Simulation summary

We ran r2SCAN+rVV10 on Ag(111) [Fm-3m] on a TmTl(110) [Pm-3m] substrate, coincidence cell 2 and found that its W_sep is 1.98 J m-2, its smallest cross-interface atomic separation is 2.81 Å and its V_CPD is 0.726 eV.
We ran r2SCAN+rVV10 on MgCl2(0001) [P-3m1] on a PtS2(0001) [P-3m1] substrate and found that its W_sep is 0.252 J m-2, its smallest cross-interface atomic separation is 3.63 Å and its interface dipole potential step ΔV is -0.159 eV.
When GaN(10-10) [P6_3mc] on a B(01-12) [R-3m] substrate is calculated with r2SCAN+rVV10, the W_sep is 2.85 J m-2, the smallest cross-interface atomic separation is 1.48 Å and the interface dipole potential step ΔV is -0.751 eV.
We ran r2SCAN+rVV10 on F-43m CdSe(100) on Cmcm SnSe(010) and found that its W_sep is 0.469 J m-2, its smallest cross-interface atomic separation is 2.86 Å and its interface dipole potential step ΔV is 0.467 eV.